Computed values

According to hybrid DFT (HSE06), an O vacancy near the interface of SiO2 on the polar faces of Al0.25Ga0.75N (1.1 Å into the amorphous SiO2 from interface 2, the N face, (000-1), of Al0.25Ga0.75N against SiO2, total charge 0, reaction: Si-Si + H2O → Si-OH + H-Si) (remark: one path at one site in one model; the bonds that change differ from those named; an end point may not be fully relaxed; the path dips below its end; the reactants have a lower arrangement; not checked against measurements) has a reaction energy (final less initial state) of 0.26 eV.